Calculated properties

According to PBE+D3(BJ), an I-on-Se substitution (next to 3 Bi) in MnBi2Se2Te2 [P1] (1/8 substitution) (remark: doubtful) has a total magnetization of the cell of 0.076 μB and a maximum local spin moment of 4.151 μB.

According to PET-OMAD-S (machine-learned potential), the (0 1 0) PdS2 surface [Pbca] (8.4 Å slab) has a surface energy per unit area of 0.66 J/m2.

According to GGA-PBEsol, Zr3Ti5N4 [Amm2] has a formation energy of -1.42 eV atom⁻¹.

At the PBEsol+D3(BJ) level, the (1 1 0) B2 CuZn surface (18.8 Å slab) (remark: doubtful: it includes the strain energy of another functional's geometry) shows a surface energy per unit area of 2.26 J/m2.

At the rVV10 level, PbSnSe2Te [R3m] shows a lattice constant a of 4.236 angstrom and a lattice parameter c of 29.12 angstrom.

At the DFT-LDA level, the (11-20) ordered Ga0.5Al0.5Sb surface [R3m] (4.4 Å slab) shows an electron affinity of 4.09 eV.

At the optB88-vdW level, LiZnSb [Pmmn] (under +0.5% of biaxial strain in the (100) plane) shows a density of states within about 0.4 eV of the Fermi energy of 0.105 states/eV per atom.

At the GGA-PBEsol level, ordered Sn0.1Si0.4Ge0.5 [Cm] shows a lattice constant a of 6.928 angstrom, a lattice constant b of 4.002 angstrom and a lattice parameter c of 16.56 angstrom.